Ca3AuSn2 (space group P4/mmm) was studied in BEEF-vdW, where its formation energy per atom equals -0.67 eV/atom.
Within PET-OMAD-S+D3(BJ) (machine-learned potential), ScBiAs2Se4Te2 (space group Cm) is found to have a formation energy per atom of -0.48 eV/atom.
ZnPbP2 (space group I-42d) was studied in DFT-PBEsol, where its formation energy per atom equals 0.02 eV/atom.
Within PET-OMat-S (machine-learned potential), AgCuSn (space group Cc) is found to have a formation energy per atom of 0.09 eV/atom.
Ga3AlBP5 (space group Imm2) was studied in DFT (r2SCAN), where its formation energy per atom equals -0.41 eV/atom.
Ti4SiC2Sb (space group P-6m2) was studied in rSCAN (remark: doubtful: it includes the strain energy of another functional's geometry), where its formation energy per atom equals -0.83 eV/atom.
TiCuZn (space group P63/mmc) was studied in PBEsol+SOC (remark: doubtful: it includes the strain energy of another functional's geometry), where its formation energy per atom equals -0.15 eV/atom.
CsTlZrF6 (space group P312) was studied in DFT-PBEsol, where its formation energy per atom equals -3.14 eV/atom.
CaLaSe2 (space group P4/mmm) was studied in DFT (LDA), where its formation energy per atom equals -2.04 eV/atom.
PtNi2Al (space group I-4m2) was studied in vdW-DF-C09, where its formation energy per atom equals -0.54 eV/atom.
MgZrPdCu (space group F-43m) was studied in PET-OMat-S (machine-learned potential), where its formation energy per atom equals -0.43 eV/atom.
Within DFT (LDA), HgSiF6 (space group R-3) is found to have a formation energy per atom of -2.71 eV/atom.
In the lab, SrZrO3 (Pnma) shows a formation enthalpy of -1778.2 kJ/mol (298 K). tetragonal SrZrO3 was studied in DFT-PBEsol (remark: doubtful: two programs disagree under PBEsol), where its formation energy per atom equals -3.37 eV/atom.
AlGaSb2O8 (space group P2) was studied in DFT-PBEsol, where its formation energy per atom equals -1.89 eV/atom.
Within hybrid DFT (HSE06), CdPbSn2Te4 (space group P2/m) is found to have a formation energy per atom of -0.34 eV/atom.
Within DFT (r2SCAN), TaAu5 (space group P4/mmm) is found to have a formation energy per atom of -0.05 eV/atom.